Simulation summary

InGa3Se4 (space group Cm), 2D form, 1 layer by r2SCAN+D3(BJ) → conduction-band effective mass 0.18 m_e
KIrTe2 (space group C2/m) by DFT (r2SCAN) (remark: doubtful) → conduction-band effective mass 0.27 m_e
ZrNbO4F (space group C2/m) by mTASK (remark: doubtful) → conduction-band effective mass 1.13 m_e
CsMgBi (space group P4/nmm) by DFT (r2SCAN) → conduction-band effective mass 0.12 m_e
BaSr2CaO4 (space group P4/mmm) by DFT (PBEsol) → conduction-band effective mass 0.52 m_e
Zn3SiGe2P6 (space group C2) by DFT (r2SCAN) → conduction-band effective mass 0.19 m_e
Ba3WO6 (space group C2/m) by HSE12 → conduction-band effective mass 0.70 m_e
HfTiS4 (space group C2/m) by DFT-LDA (remark: doubtful: the gap is so narrow that the bands may be inverted) → conduction-band effective mass 0.44 m_e